rhombohedral GeTe (11-20), 6.2 Å thick film
functional: HSE06
calculated smallest direct gap: 1.056 eV

rhombohedral Lu2PBi (11-20) [R-3m], 8.0 Å thick film
functional: PBEsol
mean distance to the nearest neighbour: 2.750 Å
distance between the film's outermost nuclei: 6.792 Å
shortest distance between two atoms: 2.647 Å